DFT results

| compound | functional | remark | result |
|---|---|---|---|
| P63/mmc SrCuAs(11-20) on P63/mmc BN(0001), fit 2 | r2SCAN+rVV10 with HSE06 band edges | - | valence band offset Ev(SrCuAs) − Ev(BN) 3.82 eV; conduction band offset Ec(SrCuAs) − Ec(BN) -1.17 eV |
| AgRe electrode on ZrO₂ | r2SCAN | a learned potential made the glass; this method failed a lab check: effective work function on HfO₂ | metal gate effective work function 4.01 eV |
| cubic NbN(100) on rhombohedral RbLaO₂(0001) | r2SCAN+rVV10 | this method failed a lab check: work of separation | work of separation 0.268 J m-2 |
| Ga(010) bonded to baddeleyite-structured HfO₂(−111) | r2SCAN+rVV10 | - | separation between the metal and substrate slabs 1.77 angstrom |